DFT results

LAK on r2SCAN geometries gives an O atom (bonded to 2 In and 2 Ga; 2.82 Å from the defect) at interstitial H (charge +1; as a hydroxyl; nearest metals Zn at 2.2 Å, In at 2.4 Å, In at 2.6 Å, Ga at 2.6 Å and In at 2.9 Å) in amorphous In-Ga-Zn oxide (In:Ga:Zn = 3:1:1) (remark: such values missed their lab check; a learned potential made the glass) a ¹⁷O quadrupole coupling C_Q (eQV_zz/h) of -1.70 MHz.